{"compound": "CaCdBr4", "space_group": "P2/m", "system": "two-dimensional (2D) nanosheet, 3 monolayers", "method": "HSE06@PBE", "electron affinity [eV]": 3.85}
{"compound": "Hf2ZrSe6", "space_group": "C2/m", "system": "two-dimensional (2D) nanosheet, 1-layer slab", "method": "HSE06@PBE", "electron affinity [eV]": 4.66}
{"compound": "MgScGaO4", "space_group": "R3m", "system": "(11-20) facet, 6.6 Å thin film", "method": "DFT-PBEsol", "electron affinity [eV]": 2.67}
{"compound": "Li3AgCl3Br", "space_group": "I4mm", "system": "(100) facet, 10.3 Å thin film", "method": "DFT-PBE", "electron affinity [eV]": 3.20}